crystal & space group & method & computed widest gap near the Fermi level [eV] & computed gap between filled and empty levels [eV] \\
\hline
WMo2S3Se3 & Cm, no. 8 & rev-vdW-DF2 & 0.762 & 0.762 \\